DFT results

[PET-OMat-S (machine-learned potential)] ZrIrAl [P63/mmc]: E_f = -0.71 eV/atom
[PBEsol] LaYGeMoO8 [I-4]: E_f = -2.71 eV/atom
[PET-OMat-S (machine-learned potential)] Na2Mg2SbP [P4mm], 1/1 SL: E_f = -0.54 eV/atom
[PET-OMAD-S (machine-learned potential)] LiMg2NTe [P4/mmm]: E_f = -0.83 eV/atom
[MACE-MPA-0 (machine-learned potential)] Ca2AuAl7 [P-4m2]: E_f = -0.31 eV/atom
[rVV10] In5N4 [R-3m]: E_f = 0.27 eV/atom
[LDA] SrCd2C3N6 [C2/m]: E_f = -0.37 eV/atom
[PBEsol] Ti2NbN3 [I4/mmm]: E_f = -1.70 eV/atom
[PBEsol] B3N2P [C222]: E_f = -0.58 eV/atom
[PBEsol] HfZrLiAg [P4mm]: E_f = -0.03 eV/atom
[r²SCAN+D3(BJ)] Sr2TlIO6 [R3]: E_f = -1.75 eV/atom
[AM05] LaAg4In2 [I4/mmm] (remark: doubtful: it includes the strain energy of another functional's geometry): E_f = -0.25 eV/atom